Computed values

[PBEsol on r²SCAN+rVV10 geometries] free-standing (101) slab of tetragonal (P42/nmc) ZrO2 with 6 cation layers, unpassivated, 1 substitutional Al on Zr and 1 F on O per 45 Å² cell in cation layer 1 from the surface, orientation indexed to a = 3.6 Å, b = 3.6 Å, c = 5.2 Å (remark: the same calculation in r2SCAN+rVV10 missed its lab check): solute segregation energy E_segr from the film's mid-thickness (negative for favourable segregation) = -0.963 eV per Al